| Formula | Space group | System | Theory | Remark | Result |
|---|---|---|---|---|---|
| fourth intermediate in the aqueous cleavage of the Si-N bond of Si(NH2)2(OH)-N(SiH3)2 (a cluster model of silicon nitride) by HF2⁻ with NH4⁺ | - | 3 further explicit waters, etchant at 1 mol/L, its parts already together, associative path; at this point: adduct | ωB97M-V/SMD//B3LYP-D4 | - | Si-N Wiberg bond order (bond to the leaving group) 0.57; intrinsic atomic orbital charge on the central Si 1.80 e; intrinsic atomic orbital charge on the leaving N -1.32 e |
| amorphous In-Ga-Zn oxide (In:Ga:Zn = 2:1:1) | - | In atom (bonded to 5 O at 2.05 to 2.36 Å), defect-free, quenched sample 8 | r2SCAN with semicore states | such values missed their lab check, which had only other elements; a learned potential made the glass | quadrupole coupling C_Q of ¹¹⁵In 198 MHz |
| tetragonal GeO2 | - | copper replacing germanium (CuGe), charge 0, spin 3/2, about Cs symmetry, nucleus: Cu with 6 O at 1.90 to 1.98 Å, part of the defect and with the most spin | DD-PBE0 on HSE06 geometries | not checked against measurements | quadrupole coupling eQVzz/h of ⁶³Cu 12.1 MHz |
| alpha-Al2O3 | R-3c | C on O's site next to Ga on Al's site, charge +1, spin 1/2, about C1 symmetry, nucleus: C with 1 O at 1.52 Å, 2 Al at 1.94 to 2.04 Å and 1 Ga at 2.01 Å, part of the defect and with the most spin | r2SCAN on HSE06 geometries | this charge is never the stable one; in a test radical the isotropic part was over 25% off the all-electron value | isotropic ¹³C hyperfine coupling a 126 MHz; axial ¹³C hyperfine coupling b (A∥ = a + 2b) 70.4 MHz |
| H_i in a-Sn-Zn-O (Sn:Zn = 2:1) | - | charge -1, hydroxyl O bonded to Sn at 2.13, 2.13 and 2.52 Å, next O at 1.83 Å from H | r2SCAN | a learned potential made the glass; this method's wavenumbers just missed their lab check | harmonic O-H stretch wavenumber 3320 cm-1; O-H bond length 0.987 Å; Bader charge of H 0.62 e |
| In-Ga-Zn oxide (amorphous, 3:2:1 metal atomic ratio) | - | O atom (bonded to 2 In and 2 Ga; 2.82 Å from the defect) at an O vacancy holding two H (charge 0; as two H on metals; the missing O was bonded to 2 In, 1 Ga and 1 Zn; nearest metals Zn at 1.7 Å, Ga at 2.0 Å, In at 2.8 Å, In at 2.8 Å and In at 3.2 Å) | HSE06 on r2SCAN geometries | such values missed their lab check; a learned potential made the glass; includes a lasting rearrangement of the glass | quadrupole coupling C_Q of ¹⁷O 5.11 MHz |
| amorphous In-Zn oxide (In:Zn = 1:2) | - | O atom (bonded to 4 Zn; 3.14 Å from the defect) at an O vacancy (charge 0; the missing O was bonded to 1 In and 2 Zn; nearest metals Zn at 1.6 Å, Zn at 1.6 Å, In at 1.9 Å, Zn at 3.3 Å and Zn at 3.4 Å) | HSE06 on r2SCAN geometries | such values missed their lab check; a learned potential made the glass | quadrupole coupling C_Q of ¹⁷O 2.43 MHz |
| F diffusion toward the bulk at the Si-terminated PtSi(011) surface | - | axes b < a < c, the most weakly bound atom of an adsorbed layer of 5.1 F atoms/nm² (4 per cell), with the others left on the surface, from its most stable site on the surface to that up to 2.37 Å deep | r2SCAN+rVV10 + harmonic transition-state theory on rescaled rev-vdW-DF2 geometries and vibrations | not checked against measurements; the saddle leads to a state with a displaced host atom | log10 of the rate constant in s⁻¹ (200 °C) -43.0; log10 of the rate constant in s⁻¹ (300 °C) -33.4; log10 of the rate constant in s⁻¹ (400 °C) -26.7 |
| amorphous In-Zn mixed oxide with a molar In-to-Zn ratio of 1:1 | - | O atom (bonded to 1 In and 2 Zn; 3.20 Å from the defect) at interstitial H (charge -1; as H on metal; nearest metals In at 1.8 Å, Zn at 2.6 Å, In at 3.1 Å, Zn at 3.1 Å and Zn at 3.1 Å) | HSE06 on r2SCAN geometries | such values missed their lab check; a learned potential made the glass; usually not the lowest form at this charge | quadrupole coupling C_Q of ¹⁷O 5.35 MHz |
| gaseous GaCl(NEt2) | - | name: chloro(diethylamido)gallium | binary-encounter-Bethe (BEB) theory on Hartree-Fock orbitals with an ωB97M-V threshold | this method missed its lab check | peak total electron-impact ionization cross section 18.6 Å² |
| SiMe3(NHSiMe3) adsorbed on bare rutile SnO2(110) | - | non-dissociative adsorption, θ = 0.78 nm⁻² | r2SCAN+rVV10 | at best metastable, as a reacted form is lower in r2SCAN+rVV10 | net Bader charge on the adsorbate 0.26 e; vacuum level shift on adsorption -1.50 eV |
| cubic Y2O3 | Ia-3 | Cu on Y's site, charge -1, spin 1/2, on the Y site with 6 O at a mean 2.28 Å, about C1 symmetry, nucleus: Y with 6 O at 2.24 to 2.32 Å, 3.29 Å from the atom with the most spin | HSE06 | hardly checked against measurements for such a metal; the isotropic part lacks core polarization | principal ⁸⁹Y hyperfine value (smallest in size) 0.92 MHz; principal ⁸⁹Y hyperfine value (middle in size) 1.19 MHz; principal ⁸⁹Y hyperfine value (largest in size) 1.42 MHz |